Calculated properties

We ran r2SCAN+rVV10 on C₁₂H₁₆N₂O₄Se [No. 5] and found that its electric field gradient (EFG) Vzz at selenium nuclei is -0.52 ×10²¹ V/m² and its Se-site field-gradient asymmetry parameter is 0.86.

When Y₆Bi₂SbSe₃ [No. 12] is calculated with r2SCAN+rVV10, the colour parameter L* is 61, the CIELAB a* is 3, the CIE b* is -8 and the C* value in CIELAB color space is 9.